{"formula": "In2TeSe2", "sg": "I41md", "case": "nitrogen dopant on a tellurium site (N_Te)", "xc": "r2SCAN+rVV10 with HSE06 band edges", "transition level above valence band (0/-1) [eV]": 1.30, "transition level below conduction band (0/-1) [eV]": 0.91}